Simulation summary

At the r²SCAN+rVV10 level, antifluorite Mg₂Si(110) grown on tetragonal HfO₂(100) shows a work of separation of 1.51 J/m², a shortest distance across of 1.94 Å and an interface dipole of 1.69 eV.

At the r²SCAN+rVV10 with HSE06 band edges level, a tetragonal ZnGeAs₂(100)/cubic CuBr(100) heterostructure, fit 2 (remark: not checked against measurements) shows a valence offset (film less substrate) of 0.37 eV and a conduction offset (film less substrate) of -0.80 eV.

At the r²SCAN+rVV10 level, P-62m Pd2Si(0001) on P63/mmc C(0001) shows a work of separation of 0.54 J/m², a shortest distance across of 3.02 Å and a contact potential of 0.24 eV.

At the r²SCAN+rVV10 level, cubic V₃Sn(110) grown on rhombohedral Ni₃S₂(01-12) shows a work of separation of 4.55 J/m², a shortest distance across of 2.25 Å and a contact potential of -1.22 eV.